Computed values

With r2SCAN, we obtain for MnGaCr4S8 [F-43m] an occupation n_3d per Mn atom of 5.3, a centre of gravity of the occupied Mn 3d states with respect to the Fermi energy of -3.74 eV, an occupation n_4s per Ga atom of 1.0, a centre of gravity of the occupied Ga 4s states with respect to the Fermi energy of -9.02 eV, an occupation n_4p per Ga atom of 1.6 and an occupation n_3d per Cr atom of 4.7.